First-principles data

At the r2SCAN meta-GGA level, Ni3Co3Sn2 (#25) shows an electronic DOS in a window of about ±0.2 eV centered on the Fermi energy of 0.758 states/eV per atom, a degree of spin polarisation around EF of -43.04 % and a largest on-site spin moment of 1.543 μB.
At the HSE06 hybrid DFT level, Ga2AlAs2Sb (#119) shows a computed Eg (direct) of 0.911 eV.
At the HSE06 hybrid DFT level, Fe3TeO6 (#146) shows a magnetic moment per atom of 0.40 μB per atom.
At the PW91 level, Si5Ge2Sn3 (#8) (+3% equibiaxial strain in (001)) (remark: doubtful: the k-mesh, or the interpolation on it, may be too coarse) shows an electronic DOS in a window of about ±0.2 eV centered on the Fermi energy of 0.077 states/eV per atom.
According to DFT (PBEsol), Hf2ZrTiO8 (C222) (+1.2% biaxial strain in the (001) plane) (remark: doubtful) has a hole conductivity effective mass (directional harmonic mean) of 2.257 m_e.
According to rev-vdW-DF2, W2S3Se (P3m1) (on the lattice of Ge2S3Se) has a mean distance to the closest neighbouring atom of 2.483 angstrom and an avg. NN distance at the W site (6 neighbors) of 2.494 angstrom.
At the PET-MAD-S 1.6 (machine-learned potential) level, In4AlN5 (#160) shows a lowest q = 0 optical phonon frequency ν_opt (minus sign if imaginary) of 55.46 cm⁻¹.
At the DFT (PBEsol) level, YSc2InN4 (#139) (remark: without LO-TO splitting) shows a highest optical phonon frequency at Γ of 538 cm⁻¹.
According to PBE0@PBE, Ag2S (#11) has a computed band gap of 2.85 eV. When Ag2S (P21/c) is measured, the band gap is 1.1 eV (approximate value).
According to rev-vdW-DF2, C (R-3m) (+2.4% biaxial strain in the (0001) plane, other dimensions held) has a mean distance to the closest neighbouring atom of 1.458 angstrom, a minimum first-shell distance around C of 1.458 angstrom and a maximum distance from C to its first-shell neighbors of 1.458 angstrom.
At the DFT (PBE) level, Ti2N2O (#36) (uniaxially strained by -2% along [001]) (remark: doubtful) shows a hole conductivity effective mass (directional harmonic mean) of 1.953 m_e.
At the r2SCAN+rVV10 level, GeSn2ZnO4 (#44) (3 GPa) shows a hole conductivity effective mass (directional harmonic mean) of 0.699 m_e.